Relaxed structures from a DFT study of Pd at the coincidence interface of Ru(0001) with β-Si3N4(0001)

They can include metastable forms and reference structures, such as a clean host or a free molecule. Learned potentials proposed many of the starting structures, and made any amorphous part.

A periodic cell (N96PdRu149Si72), relaxed in r2SCAN with the first 67 atoms held:
318
Lattice="13.5215 0 0 -6.7608 11.71 0 0 0 24.551" pbc="T T T"
Ru 2.24 0.791 0.638
Ru 4.955 5.45 0.638
Ru -3.128 5.488 0.618
Ru -0.438 5.472 0.638
Ru 6.314 7.772 0.618
Ru -3.189 10.163 0.618
Ru 4.944 0.763 0.735
Ru -0.457 0.888 0.662
Ru -1.814 3.144 0.735
Ru 6.22 3.066 0.662
Ru 9.002 3.11 0.68
Ru 7.588 5.405 0.707
Ru -1.715 7.775 0.707
Ru 0.995 7.759 0.662
Ru 3.627 7.806 0.735
Ru -0.434 10.147 0.68
Ru -5.877 10.243 0.707
Ru 4.95 10.166 0.68
Ru 7.614 0.785 0.839
Ru 10.392 0.82 0.839
Ru 3.578 3.05 0.823
Ru 0.849 3.183 0.823
Ru 2.329 5.48 0.823
Ru -4.508 7.808 0.788
Ru 2.273 10.108 0.839
N 11.282 1.07 21.818
N 2.063 1.39 21.819
N 6.953 1.432 21.818
N 4.525 4.998 21.819
N 0.169 5.326 21.819
N 8.827 5.316 21.804
N -2.257 8.893 21.804
N 2.044 9.211 21.818
N 6.948 9.215 21.804
Si 9.543 3.704 21.879
Si -1.563 5.524 21.944
Si 5.563 6.399 21.944
Si 5.194 9.401 21.879
Si -1.219 10.318 21.879
Si -4.003 11.5 21.944
N 4.497 0.027 22.009
Si 5.221 1.648 21.953
Si -1.186 2.462 21.953
N -2.228 3.9 22.009
Si 2.723 7.603 21.953
N 4.488 7.787 22.009
N 9.013 0.001 23.216
Si 10.805 0.17 23.215
Si 7.971 1.469 23.215
N 8.974 2.833 23.203
N 2.252 3.904 23.213
Si 8.375 6.158 23.232
N -4.508 7.808 23.184
Si -2.761 8.08 23.232
Si 7.904 9.185 23.232
Si 1.502 10.075 23.215
N -0.181 10.261 23.203
N 4.724 10.329 23.203
Si 1.597 2.174 23.281
Si 4.079 4.202 23.281
Si 1.082 5.337 23.281
N -0.166 2.264 23.372
N 4.882 2.631 23.372
N -2.109 6.414 23.38
N 6.606 6.427 23.38
N 2.041 6.818 23.372
N -4.501 10.583 23.38
Ru 10.341 3.921 2.738
Ru 4.985 8.603 2.737
Ru -1.804 10.901 2.738
Ru 0.917 1.542 2.777
Ru 3.595 1.508 2.805
Ru 6.29 1.57 2.788
Ru 11.736 1.579 2.788
Ru -0.493 3.942 2.805
Ru 2.254 3.905 2.823
Ru 4.969 3.928 2.778
Ru 7.65 3.891 2.763
Ru -1.823 6.234 2.848
Ru 0.878 6.245 2.778
Ru 9.013 6.204 2.757
Ru 3.66 6.264 2.806
Ru 6.311 6.27 2.846
Ru -3.116 8.608 2.758
Ru -0.431 8.588 2.764
Ru 2.259 8.568 2.787
Ru 7.627 8.613 2.757
Ru -4.486 10.921 2.847
Ru 6.302 10.948 2.764
Ru 8.995 1.583 2.864
Ru 0.895 10.903 2.863
Ru 3.634 10.941 2.862
Ru -0.453 0.784 4.926
Ru 2.25 0.779 4.924
Ru 4.961 0.772 4.936
Ru 7.647 0.779 4.933
Ru 10.37 0.795 4.932
Ru 0.887 3.117 4.925
Ru 3.618 3.116 4.927
Ru 6.309 3.122 4.926
Ru 9.016 3.144 4.922
Ru 11.708 3.124 4.937
Ru -0.452 5.47 4.924
Ru 2.253 5.48 4.926
Ru 4.963 5.464 4.926
Ru 7.666 5.459 4.908
Ru 10.356 5.454 4.922
Ru -4.508 7.808 4.906
Ru -1.8 7.816 4.906
Ru 0.902 7.807 4.926
Ru 3.61 7.817 4.936
Ru 6.304 7.82 4.921
Ru -3.142 10.147 4.921
Ru -0.47 10.142 4.922
Ru 2.262 10.138 4.932
Ru 4.973 10.136 4.922
Ru 7.652 10.149 4.907
Ru 9.021 6.265 7.048
Ru -3.169 8.585 7.048
Ru 7.676 8.578 7.048
Ru 0.898 1.568 7.088
Ru 3.615 1.582 7.091
Ru 6.319 1.584 7.094
Ru 9.023 1.566 7.087
Ru 11.737 1.55 7.094
Ru -0.438 3.891 7.091
Ru 2.255 3.906 7.061
Ru 4.958 3.898 7.086
Ru 7.672 3.903 7.066
Ru 10.376 3.889 7.071
Ru 3.588 6.246 7.09
Ru 6.32 6.245 7.086
Ru -1.801 6.256 7.085
Ru 0.91 6.251 7.087
Ru -0.451 8.598 7.065
Ru 2.236 8.586 7.093
Ru 4.944 8.592 7.073
Ru -4.511 10.928 7.086
Ru -1.792 10.945 7.071
Ru 0.898 10.936 7.083
Ru 3.607 10.927 7.086
Ru 6.306 10.927 7.063
Ru 10.35 5.469 9.149
Ru 6.322 7.821 9.149
Ru -3.148 10.133 9.149
Ru -0.429 0.746 9.243
Ru 2.248 0.81 9.159
Ru 7.671 0.796 9.217
Ru 10.376 0.771 9.216
Ru 4.973 0.852 9.21
Ru -1.749 3.079 9.21
Ru 0.92 3.101 9.241
Ru 9.02 3.117 9.211
Ru 3.62 3.151 9.242
Ru 6.332 3.16 9.242
Ru 4.939 5.448 9.159
Ru -0.424 5.46 9.161
Ru 2.225 5.464 9.24
Ru 7.727 5.456 9.158
Ru -4.506 7.808 9.24
Ru 0.863 7.811 9.241
Ru 3.539 7.785 9.209
Ru -1.825 7.867 9.156
Ru 2.24 10.15 9.216
Ru 7.622 10.101 9.157
Ru -0.447 10.157 9.21
Ru 4.952 10.152 9.21
Ru -1.846 6.277 11.111
Ru 6.364 6.274 11.113
Ru -4.509 10.877 11.111
Ru 10.513 3.91 11.224
Ru 4.891 8.464 11.225
Ru -1.874 11.051 11.224
Ru 11.726 1.42 11.287
Ru 9.044 1.507 11.269
Ru 3.595 1.625 11.35
Ru 6.433 1.642 11.286
Ru 7.663 4.01 11.334
Ru 3.559 6.203 11.347
Ru 9.042 6.185 11.31
Ru -0.537 8.541 11.328
Ru -3.108 8.642 11.312
Ru 7.595 8.599 11.312
Ru 2.131 8.657 11.286
Ru 3.548 10.939 11.266
Ru 6.404 10.88 11.331
Ru 0.937 10.98 11.266
Ru 0.969 1.49 11.359
Ru -0.382 3.895 11.351
Pd 2.256 3.904 11.445
Ru 4.994 3.998 11.358
Ru 0.81 6.235 11.358
N 2.082 1.382 13.229
N 4.525 5.018 13.228
N 0.153 5.312 13.227
N 8.662 5.288 13.227
N -2.155 8.765 13.23
N 7.009 9.371 13.228
N 11.309 1.211 13.322
N 6.819 1.385 13.321
Si 5.108 1.551 13.329
Si -1.213 2.609 13.329
Si 9.373 3.727 13.306
Si -1.58 5.591 13.286
Si 5.63 6.379 13.286
Si 2.864 7.554 13.329
N 2.155 9.119 13.322
Si 5.301 9.535 13.307
Si -1.157 10.16 13.308
Si -4.053 11.453 13.286
N 11.14 3.978 13.354
N 4.634 7.88 13.354
N -2.255 11.566 13.354
N 2.253 3.905 14.539
N 9.013 0.001 14.553
Si 10.765 0.256 14.627
Si 7.918 1.391 14.627
Si 1.565 2.296 14.623
Si 3.99 4.114 14.622
Si 1.203 5.304 14.622
Si 8.278 6.208 14.642
N -4.509 7.807 14.581
Si -2.756 7.971 14.643
Si 7.996 9.245 14.643
Si 1.598 10.067 14.627
N -0.18 2.524 14.725
N 4.666 2.489 14.725
N 8.933 2.832 14.705
N -2.049 6.39 14.748
N 6.556 6.387 14.748
N 2.272 6.702 14.725
N -0.159 10.226 14.705
N 4.745 10.365 14.704
N -4.51 10.647 14.748
N 4.517 0.002 16.112
N 11.268 1.057 16.114
N 2.02 1.431 16.1
N 6.972 1.425 16.114
Si 5.221 1.623 16.143
Si -1.208 2.475 16.143
Si 9.497 3.712 16.117
N 11.262 3.895 16.111
N 4.512 4.94 16.1
N 0.226 5.343 16.099
N 8.78 5.329 16.092
Si -1.535 5.51 16.146
Si 5.537 6.382 16.146
Si 2.745 7.616 16.143
N 4.5 7.817 16.111
N -2.245 8.845 16.093
N 2.04 9.231 16.114
N 6.984 9.249 16.092
Si 5.225 9.437 16.116
Si -1.203 10.274 16.117
Si -4.004 11.532 16.146
N 9.013 0.001 17.53
Si 10.771 0.195 17.538
Si 7.967 1.426 17.538
Si 1.538 2.289 17.54
N 2.252 3.905 17.526
Si 4.009 4.093 17.54
Si 1.211 5.332 17.54
Si 8.296 6.192 17.529
N -4.508 7.808 17.52
Si -2.75 7.994 17.53
Si 7.973 9.237 17.53
Si 1.542 10.092 17.538
N -0.221 2.461 17.582
N 4.74 2.484 17.582
N 8.995 2.867 17.553
N -2.017 6.382 17.579
N 6.533 6.363 17.579
N 2.239 6.769 17.581
N -0.22 10.262 17.553
N 4.744 10.294 17.553
N -4.519 10.679 17.579
N 4.504 0.003 19.029
N 11.286 1.036 18.981
N 2.016 1.423 18.984
N 6.98 1.452 18.981
Si 5.22 1.621 19.027
Si -1.209 2.477 19.026
Si 9.512 3.716 18.989
N -2.252 3.905 19.029
N 4.52 4.94 18.984
N 8.775 5.326 18.968
N 0.222 5.35 18.984
Si -1.538 5.521 19.023
Si 5.548 6.379 19.023
Si 2.747 7.616 19.026
N 4.505 7.805 19.029
N -2.24 8.843 18.968
N 2.013 9.225 18.981
N 6.983 9.255 18.968
Si 5.22 9.422 18.989
Si -1.213 10.286 18.989
Si -4.012 11.524 19.023
N 9.013 0.001 20.439
Si 10.776 0.181 20.408
Si 7.976 1.437 20.408
Si 1.538 2.287 20.419
N 9.018 2.867 20.419
N 2.252 3.905 20.443
Si 4.011 4.095 20.418
Si 1.209 5.332 20.418
Si 8.296 6.195 20.397
N -4.508 7.808 20.418
Si -2.753 7.993 20.397
Si 7.975 9.235 20.397
Si 1.528 10.094 20.408
N -0.231 10.282 20.42
N 4.732 10.274 20.419
N -0.217 2.463 20.471
N 4.735 2.486 20.471
N -2.03 6.382 20.467
N 6.54 6.375 20.467
N 2.239 6.764 20.471
N -4.513 10.667 20.467

A periodic cell (N96PdRu149Si72), relaxed in r2SCAN with the first 67 atoms held:
318
Lattice="13.5215 0 0 -6.7608 11.71 0 0 0 24.551" pbc="T T T"
Ru 2.24 0.791 0.638
Ru 4.955 5.45 0.638
Ru -3.128 5.488 0.618
Ru -0.438 5.472 0.638
Ru 6.314 7.772 0.618
Ru -3.189 10.163 0.618
Ru 4.944 0.763 0.735
Ru -0.457 0.888 0.662
Ru -1.814 3.144 0.735
Ru 6.22 3.066 0.662
Ru 9.002 3.11 0.68
Ru 7.588 5.405 0.707
Ru -1.715 7.775 0.707
Ru 0.995 7.759 0.662
Ru 3.627 7.806 0.735
Ru -0.434 10.147 0.68
Ru -5.877 10.243 0.707
Ru 4.95 10.166 0.68
Ru 7.614 0.785 0.839
Ru 10.392 0.82 0.839
Ru 3.578 3.05 0.823
Ru 0.849 3.183 0.823
Ru 2.329 5.48 0.823
Ru -4.508 7.808 0.788
Ru 2.273 10.108 0.839
N 11.282 1.07 21.818
N 2.063 1.39 21.819
N 6.953 1.432 21.818
N 4.525 4.998 21.819
N 0.169 5.326 21.819
N 8.827 5.316 21.804
N -2.257 8.893 21.804
N 2.044 9.211 21.818
N 6.948 9.215 21.804
Si 9.543 3.704 21.879
Si -1.563 5.524 21.944
Si 5.563 6.399 21.944
Si 5.194 9.401 21.879
Si -1.219 10.318 21.879
Si -4.003 11.5 21.944
N 4.497 0.027 22.009
Si 5.221 1.648 21.953
Si -1.186 2.462 21.953
N -2.228 3.9 22.009
Si 2.723 7.603 21.953
N 4.488 7.787 22.009
N 9.013 0.001 23.216
Si 10.805 0.17 23.215
Si 7.971 1.469 23.215
N 8.974 2.833 23.203
N 2.252 3.904 23.213
Si 8.375 6.158 23.232
N -4.508 7.808 23.184
Si -2.761 8.08 23.232
Si 7.904 9.185 23.232
Si 1.502 10.075 23.215
N -0.181 10.261 23.203
N 4.724 10.329 23.203
Si 1.597 2.174 23.281
Si 4.079 4.202 23.281
Si 1.082 5.337 23.281
N -0.166 2.264 23.372
N 4.882 2.631 23.372
N -2.109 6.414 23.38
N 6.606 6.427 23.38
N 2.041 6.818 23.372
N -4.501 10.583 23.38
Ru 10.341 3.921 2.737
Ru 4.986 8.603 2.735
Ru -1.802 10.901 2.737
Ru 0.915 1.542 2.78
Ru 3.598 1.51 2.808
Ru 6.293 1.569 2.79
Ru 11.738 1.58 2.786
Ru -0.492 3.939 2.809
Ru 2.255 3.905 2.82
Ru 4.968 3.926 2.78
Ru 7.652 3.89 2.763
Ru -1.825 6.236 2.844
Ru 0.88 6.247 2.781
Ru 9.013 6.203 2.757
Ru 3.658 6.267 2.81
Ru 6.314 6.272 2.844
Ru -3.115 8.609 2.757
Ru -0.43 8.588 2.764
Ru 2.26 8.567 2.785
Ru 7.626 8.614 2.758
Ru -4.487 10.917 2.845
Ru 6.301 10.948 2.761
Ru 8.995 1.583 2.863
Ru 0.896 10.904 2.862
Ru 3.634 10.94 2.871
Ru -0.454 0.784 4.939
Ru 2.251 0.778 4.911
Ru 4.963 0.774 4.935
Ru 7.648 0.781 4.947
Ru 10.372 0.796 4.933
Ru 0.889 3.117 4.927
Ru 3.619 3.116 4.929
Ru 6.311 3.12 4.928
Ru 9.016 3.145 4.925
Ru 11.709 3.123 4.935
Ru -0.452 5.471 4.909
Ru 2.255 5.48 4.929
Ru 4.963 5.465 4.912
Ru 7.668 5.458 4.906
Ru 10.357 5.455 4.922
Ru -4.507 7.808 4.904
Ru -1.798 7.817 4.904
Ru 0.905 7.806 4.928
Ru 3.61 7.818 4.947
Ru 6.304 7.819 4.922
Ru -3.141 10.146 4.921
Ru -0.468 10.142 4.926
Ru 2.263 10.135 4.933
Ru 4.975 10.135 4.925
Ru 7.653 10.151 4.907
Ru 2.257 3.906 7.045
Ru 9.022 6.264 7.044
Ru -3.168 8.586 7.043
Ru 0.902 1.569 7.098
Ru 3.612 1.583 7.095
Ru 6.319 1.584 7.098
Ru 9.027 1.567 7.087
Ru 11.738 1.556 7.087
Ru -0.432 3.89 7.095
Ru 4.956 3.902 7.091
Ru 7.675 3.902 7.069
Ru 10.377 3.89 7.078
Ru 0.912 6.246 7.092
Ru 3.591 6.242 7.099
Ru 6.319 6.24 7.082
Ru -1.797 6.255 7.079
Ru -0.451 8.599 7.071
Ru 2.237 8.581 7.09
Ru 4.949 8.591 7.072
Ru 7.68 8.577 7.051
Ru -4.511 10.928 7.084
Ru -1.789 10.946 7.074
Ru 0.901 10.932 7.085
Ru 3.608 10.926 7.099
Ru 6.309 10.925 7.065
Ru 10.354 5.474 9.149
Ru 6.331 7.809 9.147
Ru -1.828 7.866 9.15
Ru 2.254 0.805 9.162
Ru 7.676 0.79 9.216
Ru 10.381 0.762 9.189
Ru 4.964 0.854 9.21
Ru -1.74 3.086 9.214
Ru 9.023 3.114 9.214
Ru 6.329 3.16 9.246
Ru -0.424 5.455 9.16
Ru 4.943 5.451 9.166
Ru 7.728 5.456 9.154
Ru -4.503 7.807 9.233
Ru 0.861 7.801 9.247
Ru 3.537 7.787 9.217
Ru -3.145 10.137 9.151
Ru 7.627 10.099 9.159
Ru -0.437 10.157 9.213
Ru 2.253 10.151 9.201
Ru 4.95 10.158 9.195
Ru 13.087 0.744 9.252
Ru 0.905 3.092 9.265
Ru 3.638 3.139 9.268
Ru 2.225 5.482 9.268
Ru -1.837 6.282 11.109
Ru 6.364 6.266 11.116
Ru -4.51 10.88 11.11
Ru 10.504 3.92 11.22
Ru 4.921 8.447 11.214
Ru -1.846 11.037 11.219
Ru 11.729 1.434 11.293
Ru 9.039 1.539 11.263
Ru 6.434 1.637 11.288
Ru 2.257 3.901 11.262
Ru 7.714 3.978 11.32
Ru 9.041 6.19 11.311
Ru -3.113 8.64 11.309
Ru -0.553 8.562 11.323
Ru 2.115 8.648 11.289
Ru 7.604 8.59 11.312
Ru 6.416 10.861 11.336
Ru 0.91 10.979 11.266
Ru 0.98 1.505 11.355
Ru 3.57 1.655 11.384
Ru -0.348 3.88 11.387
Ru 4.976 3.985 11.36
Ru 0.827 6.226 11.36
Ru 3.548 6.158 11.382
Pd 3.629 10.87 11.479
N 2.101 1.391 13.222
N 4.508 5.032 13.222
N 0.152 5.298 13.22
N 8.669 5.288 13.227
N -2.16 8.771 13.23
N 6.988 9.384 13.218
N 11.305 1.237 13.328
N 6.81 1.388 13.322
Si 5.103 1.554 13.332
Si -1.211 2.623 13.336
Si 9.379 3.725 13.312
Si -1.583 5.599 13.283
Si 5.624 6.392 13.284
Si 2.855 7.551 13.327
N 2.115 9.097 13.324
Si 5.271 9.552 13.299
Si -1.16 10.164 13.317
Si -4.049 11.451 13.282
N 11.141 3.989 13.357
N 4.625 7.888 13.353
N -2.255 11.567 13.36
N 9.008 0.001 14.541
N 2.252 3.906 14.518
Si 10.76 0.262 14.621
Si 7.913 1.392 14.624
Si 1.568 2.297 14.619
Si 3.987 4.12 14.619
Si 1.201 5.303 14.619
Si 8.275 6.209 14.638
N 9.004 7.813 14.575
Si -2.763 7.977 14.642
Si 7.983 9.251 14.633
Si 1.59 10.064 14.626
N -0.175 2.524 14.729
N 4.664 2.496 14.726
N 8.932 2.832 14.709
N -2.048 6.398 14.746
N 6.552 6.388 14.744
N 2.271 6.696 14.726
N -0.164 10.23 14.712
N 4.737 10.372 14.711
N -4.519 10.652 14.743
N 4.513 0.005 16.112
N 11.263 1.06 16.113
N 2.02 1.433 16.097
N 6.969 1.427 16.113
Si 5.218 1.626 16.143
Si -1.209 2.475 16.144
Si 9.495 3.714 16.118
N 11.261 3.897 16.11
N 4.509 4.943 16.098
N 0.225 5.343 16.097
N 8.778 5.332 16.09
Si -1.537 5.512 16.144
Si 5.534 6.386 16.144
Si 2.742 7.616 16.142
N 4.497 7.819 16.11
N -2.252 8.85 16.093
N 2.036 9.231 16.114
N 6.979 9.251 16.088
Si 5.22 9.441 16.116
Si -1.207 10.277 16.121
Si -4.008 11.533 16.143
N 9.011 0.002 17.528
Si 10.769 0.196 17.537
Si 7.965 1.427 17.537
Si 1.536 2.29 17.538
N 2.251 3.906 17.52
Si 4.008 4.095 17.538
Si 1.209 5.333 17.538
Si 8.293 6.194 17.528
N 9.01 7.809 17.518
Si -2.753 7.996 17.53
Si 7.97 9.238 17.526
Si 1.54 10.093 17.538
N -0.223 2.461 17.582
N 4.739 2.486 17.582
N 8.993 2.869 17.554
N -2.018 6.384 17.578
N 6.53 6.365 17.577
N 2.237 6.77 17.581
N -0.223 10.264 17.555
N 4.741 10.295 17.555
N -4.522 10.68 17.577
N 4.503 0.004 19.029
N 11.284 1.037 18.981
N 2.015 1.424 18.982
N 6.979 1.452 18.981
Si 5.218 1.622 19.027
Si -1.21 2.477 19.027
Si 9.511 3.717 18.989
N -2.253 3.906 19.029
N 4.518 4.941 18.983
N 8.774 5.327 18.967
N 0.221 5.351 18.983
Si -1.54 5.521 19.022
Si 5.546 6.38 19.022
Si 2.745 7.617 19.026
N 4.504 7.806 19.029
N -2.242 8.843 18.968
N 2.011 9.226 18.981
N 6.982 9.255 18.966
Si 5.218 9.423 18.989
Si -1.215 10.287 18.99
Si -4.014 11.524 19.022
N 9.012 0.001 20.439
Si 10.775 0.182 20.407
Si 7.975 1.438 20.407
Si 1.537 2.287 20.418
N 9.017 2.868 20.419
N 2.252 3.905 20.441
Si 4.01 4.095 20.418
Si 1.208 5.332 20.418
Si 8.296 6.196 20.397
N -4.509 7.808 20.417
Si -2.754 7.993 20.397
Si 7.974 9.235 20.396
Si 1.527 10.094 20.408
N -0.232 10.282 20.42
N 4.732 10.275 20.42
N -0.218 2.463 20.471
N 4.735 2.487 20.471
N -2.031 6.383 20.467
N 6.539 6.375 20.466
N 2.239 6.764 20.47
N -4.514 10.667 20.466

A periodic cell (N96PdRu149Si72), relaxed in r2SCAN with the first 67 atoms held:
318
Lattice="13.5215 0 0 -6.7608 11.71 0 0 0 24.551" pbc="T T T"
Ru 2.24 0.791 0.638
Ru 4.955 5.45 0.638
Ru -3.128 5.488 0.618
Ru -0.438 5.472 0.638
Ru 6.314 7.772 0.618
Ru -3.189 10.163 0.618
Ru 4.944 0.763 0.735
Ru -0.457 0.888 0.662
Ru -1.814 3.144 0.735
Ru 6.22 3.066 0.662
Ru 9.002 3.11 0.68
Ru 7.588 5.405 0.707
Ru -1.715 7.775 0.707
Ru 0.995 7.759 0.662
Ru 3.627 7.806 0.735
Ru -0.434 10.147 0.68
Ru -5.877 10.243 0.707
Ru 4.95 10.166 0.68
Ru 7.614 0.785 0.839
Ru 10.392 0.82 0.839
Ru 3.578 3.05 0.823
Ru 0.849 3.183 0.823
Ru 2.329 5.48 0.823
Ru -4.508 7.808 0.788
Ru 2.273 10.108 0.839
N 11.282 1.07 21.818
N 2.063 1.39 21.819
N 6.953 1.432 21.818
N 4.525 4.998 21.819
N 0.169 5.326 21.819
N 8.827 5.316 21.804
N -2.257 8.893 21.804
N 2.044 9.211 21.818
N 6.948 9.215 21.804
Si 9.543 3.704 21.879
Si -1.563 5.524 21.944
Si 5.563 6.399 21.944
Si 5.194 9.401 21.879
Si -1.219 10.318 21.879
Si -4.003 11.5 21.944
N 4.497 0.027 22.009
Si 5.221 1.648 21.953
Si -1.186 2.462 21.953
N -2.228 3.9 22.009
Si 2.723 7.603 21.953
N 4.488 7.787 22.009
N 9.013 0.001 23.216
Si 10.805 0.17 23.215
Si 7.971 1.469 23.215
N 8.974 2.833 23.203
N 2.252 3.904 23.213
Si 8.375 6.158 23.232
N -4.508 7.808 23.184
Si -2.761 8.08 23.232
Si 7.904 9.185 23.232
Si 1.502 10.075 23.215
N -0.181 10.261 23.203
N 4.724 10.329 23.203
Si 1.597 2.174 23.281
Si 4.079 4.202 23.281
Si 1.082 5.337 23.281
N -0.166 2.264 23.372
N 4.882 2.631 23.372
N -2.109 6.414 23.38
N 6.606 6.427 23.38
N 2.041 6.818 23.372
N -4.501 10.583 23.38
Ru 10.341 3.92 2.734
Ru 4.985 8.6 2.737
Ru -1.804 10.898 2.737
Ru 0.915 1.539 2.778
Ru 3.595 1.506 2.806
Ru 6.288 1.568 2.784
Ru 11.735 1.575 2.788
Ru -0.494 3.937 2.809
Ru 2.253 3.903 2.82
Ru 4.967 3.924 2.779
Ru 7.65 3.887 2.769
Ru -1.828 6.232 2.845
Ru 0.878 6.243 2.78
Ru 9.013 6.2 2.756
Ru 3.659 6.261 2.809
Ru 6.312 6.269 2.84
Ru -3.116 8.605 2.759
Ru -0.432 8.585 2.764
Ru 2.258 8.565 2.786
Ru 7.625 8.611 2.756
Ru -4.487 10.914 2.843
Ru 6.301 10.945 2.763
Ru 8.993 1.581 2.863
Ru 0.895 10.901 2.864
Ru 3.633 10.938 2.864
Ru 2.248 0.772 4.909
Ru 4.959 0.765 4.934
Ru 7.645 0.773 4.941
Ru 10.369 0.789 4.933
Ru 13.066 0.777 4.925
Ru 0.887 3.111 4.923
Ru 3.614 3.11 4.927
Ru 6.307 3.115 4.925
Ru 9.015 3.137 4.921
Ru 11.706 3.116 4.935
Ru 10.357 5.448 4.934
Ru -0.455 5.465 4.911
Ru 2.253 5.474 4.927
Ru 4.961 5.458 4.92
Ru 7.663 5.453 4.903
Ru -1.802 7.809 4.906
Ru 0.901 7.801 4.928
Ru 3.608 7.811 4.936
Ru 6.301 7.816 4.921
Ru 9.011 7.802 4.905
Ru -3.145 10.14 4.92
Ru -0.471 10.135 4.924
Ru 2.261 10.131 4.932
Ru 4.974 10.13 4.923
Ru 7.65 10.143 4.905
Ru 2.251 3.899 7.045
Ru 9.018 6.254 7.04
Ru -3.173 8.573 7.045
Ru 11.739 1.539 7.094
Ru 0.898 1.559 7.088
Ru 3.605 1.572 7.095
Ru 6.309 1.571 7.08
Ru 9.025 1.551 7.085
Ru -0.438 3.882 7.095
Ru 4.949 3.891 7.088
Ru 7.668 3.892 7.064
Ru 10.377 3.88 7.067
Ru -1.804 6.243 7.087
Ru 0.906 6.238 7.09
Ru 3.588 6.232 7.096
Ru 6.315 6.236 7.075
Ru -0.455 8.588 7.066
Ru 2.234 8.571 7.091
Ru 4.942 8.582 7.073
Ru 7.671 8.569 7.052
Ru -4.514 10.918 7.08
Ru -1.797 10.933 7.069
Ru 0.897 10.925 7.087
Ru 3.604 10.917 7.089
Ru 6.303 10.917 7.067
Ru 7.732 5.44 9.132
Ru 6.32 7.807 9.147
Ru 13.094 0.735 9.248
Ru 2.244 0.79 9.16
Ru 4.955 0.834 9.201
Ru 7.665 0.786 9.209
Ru 10.38 0.755 9.215
Ru -1.746 3.07 9.21
Ru 9.011 3.104 9.175
Ru 6.323 3.154 9.219
Ru -0.427 5.446 9.162
Ru 4.943 5.435 9.165
Ru 10.336 5.451 9.164
Ru 0.858 7.795 9.249
Ru 3.542 7.77 9.214
Ru 9.005 7.787 9.232
Ru -1.831 7.853 9.153
Ru -3.154 10.119 9.15
Ru -0.448 10.144 9.207
Ru 2.238 10.133 9.214
Ru 4.946 10.14 9.213
Ru 7.622 10.089 9.156
Ru 0.9 3.084 9.262
Ru 3.625 3.126 9.254
Ru 2.224 5.474 9.264
Ru -1.84 6.264 11.107
Ru 6.371 6.257 11.112
Ru -4.513 10.872 11.114
Ru 10.511 3.893 11.233
Ru 4.911 8.451 11.22
Ru -1.873 11.033 11.216
Ru 11.724 1.41 11.289
Ru 9.041 1.474 11.257
Ru 6.406 1.605 11.265
Ru 2.266 3.896 11.256
Ru -3.128 8.603 11.309
Ru -0.555 8.56 11.327
Ru 2.128 8.642 11.288
Ru 7.6 8.585 11.317
Ru 6.384 10.847 11.334
Ru 3.541 10.927 11.266
Ru 0.924 10.959 11.26
Ru 0.97 1.501 11.354
Ru 3.56 1.644 11.371
Ru -0.355 3.889 11.377
Ru 4.932 3.971 11.357
Ru 0.823 6.209 11.356
Ru 3.548 6.161 11.381
Ru 9.054 6.191 11.352
Pd 7.688 3.909 11.456
N 2.101 1.402 13.219
N 4.519 5.035 13.222
N 0.158 5.306 13.224
N -2.144 8.773 13.225
N 7.008 9.387 13.226
N 11.313 1.218 13.32
N 6.823 1.389 13.309
Si 5.114 1.56 13.326
Si -1.21 2.615 13.33
Si 9.378 3.797 13.323
N 8.793 5.405 13.292
Si -1.575 5.601 13.289
Si 5.652 6.385 13.285
Si 2.878 7.562 13.332
N 2.172 9.13 13.324
Si 5.296 9.54 13.308
Si -1.148 10.172 13.31
Si -4.045 11.465 13.281
N 11.153 3.986 13.357
N 4.648 7.882 13.357
N -2.249 11.573 13.354
N 2.259 3.915 14.52
N 9.017 0.019 14.55
Si 10.768 0.266 14.627
Si 7.923 1.413 14.617
Si 1.572 2.307 14.619
Si 3.996 4.125 14.618
Si 1.208 5.313 14.619
N -4.496 7.861 14.615
Si -2.742 7.992 14.648
Si 7.997 9.279 14.647
Si 1.605 10.08 14.626
N -0.173 2.527 14.725
N 4.674 2.502 14.721
N 8.925 2.869 14.7
Si 8.309 6.262 14.68
N 2.275 6.712 14.725
N -0.152 10.236 14.707
N 4.744 10.373 14.706
N -4.513 10.68 14.746
N -2.033 6.411 14.75
N 6.574 6.394 14.753
N 4.525 0.016 16.111
N 11.271 1.068 16.114
N 2.028 1.448 16.099
N 6.979 1.44 16.108
Si 5.228 1.636 16.14
Si -1.203 2.486 16.143
Si 9.498 3.732 16.121
N -2.255 3.907 16.111
N 4.518 4.95 16.097
N 0.233 5.35 16.097
N 8.795 5.355 16.116
Si -1.529 5.522 16.146
Si 5.545 6.392 16.146
Si 2.749 7.626 16.143
N 4.506 7.825 16.112
N -2.235 8.861 16.099
N 2.046 9.243 16.114
N 6.984 9.268 16.094
Si 5.226 9.448 16.118
Si -1.194 10.288 16.12
Si -3.997 11.55 16.146
N 9.017 0.011 17.529
Si 10.773 0.204 17.538
Si 7.971 1.437 17.535
Si 1.541 2.3 17.54
N 2.257 3.915 17.523
Si 4.014 4.102 17.538
Si 1.215 5.34 17.538
Si 8.3 6.206 17.547
N -4.505 7.822 17.532
Si -2.746 8.006 17.532
Si 7.976 9.25 17.531
Si 1.547 10.102 17.54
N -0.218 2.469 17.582
N 4.745 2.494 17.58
N 8.998 2.878 17.553
N -2.011 6.393 17.58
N 6.536 6.374 17.585
N 2.242 6.778 17.581
N -0.214 10.275 17.557
N 4.743 10.302 17.555
N -4.515 10.691 17.577
N 4.507 0.01 19.029
N 11.288 1.043 18.982
N 2.019 1.431 18.983
N 6.983 1.458 18.978
Si 5.223 1.627 19.025
Si -1.207 2.483 19.027
Si 9.514 3.722 18.991
N -2.25 3.912 19.029
N 4.522 4.947 18.984
N 8.778 5.332 18.977
N 0.224 5.355 18.982
Si -1.536 5.527 19.023
Si 5.548 6.386 19.025
Si 2.748 7.622 19.027
N 4.507 7.812 19.031
N -2.236 8.85 18.971
N 2.015 9.232 18.982
N 6.984 9.264 18.968
Si 5.221 9.429 18.989
Si -1.21 10.293 18.991
Si -4.009 11.531 19.023
N 9.014 0.004 20.439
Si 10.777 0.184 20.407
Si 7.976 1.44 20.407
Si 1.539 2.29 20.419
N 9.019 2.869 20.419
N 2.253 3.908 20.442
Si 4.011 4.097 20.417
Si 1.209 5.335 20.418
Si 8.296 6.2 20.403
N -4.508 7.812 20.421
Si -2.752 7.996 20.397
Si 7.976 9.239 20.397
Si 1.529 10.097 20.409
N -0.23 10.286 20.422
N 4.733 10.278 20.421
N -0.216 2.466 20.471
N 4.737 2.49 20.47
N -2.029 6.385 20.468
N 6.54 6.379 20.469
N 2.24 6.767 20.47
N -4.512 10.67 20.465
